Calculated properties

Task: estimate the DFT-PBEsol result for V₂Fe₃Si (101̄0) [#194] (4.0 Å thick film).
Answer: work function 4.4 eV

Q: What does optPBE-vdW give for Hf₂Ta₂CN₃ [#164]?
A: The density of states within about 0.4 eV of the Fermi level is 0.318 states/eV per atom.

Q: What does DFT-HSE06 give for a neutral vacancy on the barium sublattice (12-fold site) in Ba₃Sc₂O₇ [#139] (supercell size: 24 atoms, reference: pure elements) (remark: doubtful: it includes the strain energy of another functional's geometry)?
A: The defect formation energy is 11.0 eV.

Q: What does PBEsol+DMFT give for manganese replacing tungsten in hexagonal tungsten(VI) oxide [#191] (dopant: Mn, 11.1%)?
A: The largest lasting moment of a d shell in the paramagnet is 2.747 μB and the largest instantaneous moment of a d shell is 3.003 μB.

Task: estimate the DFT (LDA) result for Ti₂Ag [#10].
Answer: density of states within about 0.4 eV of the Fermi level 1.598 states/eV per atom and largest spin moment on one atom 0.009 μB

Q: What does DFT-r2SCAN give for As substituting for P in Ni2PO5 [Fddd] (1 in 4)?
A: The density of states within about 0.4 eV of the Fermi level is 0.203 states/eV per atom, the net spin moment of the cell is 0.001 μB and the largest spin moment on one atom is 1.444 μB.

Task: estimate the DFT-PBEsol result for YScCr₂O₈ [#119].
Answer: net moment 0.2 μB/atom

Task: estimate the BEEF-vdW result for Cr₃GaC (110) [#63] (10.9 Å thick film) (remark: doubtful).
Answer: work function 4.0 eV

Task: estimate the DFT-PBEsol result for Zr₅Ti₄Ir₄ [#87].
Answer: bulk modulus 159 GPa

Q: What does r²SCAN+D3(BJ) give for a neutral vacancy on the fluorine sublattice in ZrP₂O₆F₂ [#147] (33 atoms per supercell) (remark: doubtful)?
A: The net spin moment of the cell is 1 μB.

Task: estimate the DFT-PBEsol result for yttrium replacing chromium in chromium gallium carbide MAX phase [#194] (1 out of 16) (remark: doubtful).
Answer: substitution energy 1.2 eV

Task: estimate the r²SCAN+D3(BJ)-ATM result for BaSr₂Sc₂O₆ (101) [#139] (12.0 Å thick film).
Answer: ionization energy 4.6 eV

Q: What does DFT-PBEsol give for AgInSn [P2/m] (remark: without LO-TO splitting)?
A: The top optical phonon is 141 cm-1.

Q: What does DFT-r2SCAN give for VGeO4 [I41md] (remark: doubtful)?
A: The mean electron mass is 2.54 m_e.

Task: estimate the DFT-PBEsol result for cadmium replacing gold in Zr₂AuAl₂ [#12] (1 out of 6).
Answer: substitution energy 1.3 eV

Task: estimate the DFT-PBEsol result for SrMgAg₅ (100) [#119] (7.2 Å thick film) (remark: doubtful).
Answer: density of states within about 0.2 eV of the Fermi level 0.362 states/eV per atom

Q: What does optB88-vdW give for Ta3NbC [C2/m]?
A: The density of states within about 0.2 eV of the Fermi level is 0.623 states/eV per atom.

Q: What does DFT (LDA) give for CsAgCl2 [P4/nmm]?
A: The calculated smallest direct gap is 2.778 eV.

Task: estimate the DFT-r2SCAN result for lanthanum replacing strontium in Sr₂Ag₄GaSn₃ [#21] (1 out of 6).
Answer: density of states within about 0.4 eV of the Fermi level 0.431 states/eV per atom

Task: estimate the rSCAN result for Sr substituting for K in Rb2KAg3Sb2 [R-3m] (1 in 4) (remark: doubtful: it includes the strain energy of another functional's geometry).
Answer: substitution energy 0.6 eV

Q: What does DFT-r2SCAN give for a neutral interstitial lithium atom in ordered Mg₀.₁₂₅Zn₀.₈₇₅O [#5] (32 atoms per supercell)?
A: The calculated widest gap near the Fermi level is 1.433 eV and the calculated gap between filled and empty levels is 0.000 eV.

Q: What does DFT-r2SCAN give for LaScVAsO₈ [#119]?
A: The mean electron mass is 1.84 m_e.

Task: estimate the DD-RSH-CAM result for cadmium replacing lithium (site 1 of 2) in Li₂MgMnF₆ [#146] (1 out of 8).
Answer: calculated widest gap near the Fermi level 5.426 eV, calculated gap between filled and empty levels 3.477 eV, net spin moment of the cell 21 μB and largest spin moment on one atom 4.537 μB

Task: estimate the TM result for the (100) surface of AuAg2In [I4/mmm] (4.1 Å film) (remark: doubtful: it includes the strain energy of another functional's geometry).
Answer: surface energy 1.2 J/m2

Q: What does PET-OMat-S (machine-learned potential) give for neutral antisite gallium on the magnesium sublattice in Mg₂TiGa [#123] (supercell size: 32 atoms, reference: pure elements)?
A: The defect formation energy is -0.7 eV.

Task: estimate the TM result for ordered Sr₂Mo₀.₅W₀.₅O₄ [#65].
Answer: density of states within about 0.4 eV of the Fermi level 0.296 states/eV per atom, spin polarisation near the Fermi level -36.55 % and largest spin moment on one atom 1.515 μB

Task: estimate the DFT-r2SCAN result for MnAl [Pm-3m].
Answer: net spin moment of the cell 52.08 μB and largest spin moment on one atom 3.379 μB
When MnAl (τ, P4/mmm) is measured, the ordered moment is 1.94 μB (for Mn).

Q: What does DFT-r2SCAN give for NaLiTiCrSe₄ [#10]?
A: The lattice constant a is 6.524 Å, the lattice constant b is 3.744 Å, the lattice constant c is 6.892 Å, the density is 4.628 g/cm³, the mean distance to the nearest neighbour is 2.641 Å and the mean distance from Na to its 6 nearest neighbours is 2.878 Å.

Q: What does DFT-HSE06 give for a neutral vacancy on the indium sublattice (site 3 of 3) in In₃AlN₃As [#6] (supercell size: 32 atoms, reference: pure elements) (remark: doubtful: it includes the strain energy of another functional's geometry)?
A: The defect formation energy is 2.0 eV.

Task: estimate the HISS result for PdAu₂Sn₂ (001) [#15] (9.8 Å thick film).
Answer: calculated band gap 0.0 eV

Q: What does DFT-PBEsol give for ScCuSSe (110) [#12] (10.7 Å thick film)?
A: The surface energy is 0.7 J/m2.

Task: estimate the DFT-r2SCAN result for potassium replacing strontium in Sr₃Pt [#149] (1 out of 18).
Answer: substitution energy 0.9 eV